First-principles data

bromellite (beryllium oxide), neutral missing Be atom (VBe), Be-rich chemical potentials, 36 atoms per supercell, biaxial ε_∥ = +2.4% in (0001) | DFT (PBE) | formation energy 8.32 eV
CdHgTe2 in Pmc2_1, no. 26, (110) surface, 8.0 Å slab | PBEsol+D3(BJ) (remark: doubtful: it includes the strain energy of another functional's geometry) | γ_surf 0.36 J/m²